Simulation summary

Calculations on a top Sc atom (originally bonded to 5 F) carrying 1 OCH3 (the surface has 1 F fewer) on ScF3(100), fivefold site (1.62 nm^2 surface supercell) with r²SCAN+rVV10 yield a q_Bader(Sc) of 2.26 e, a total Bader charge of the ligands of -0.65 e, a displacement of the Sc atom toward the vacuum of -0.03 Å, a shortest Sc-surface bond distance, d_min of 1.99 Å and a no. of Sc-surface bonds left of 5.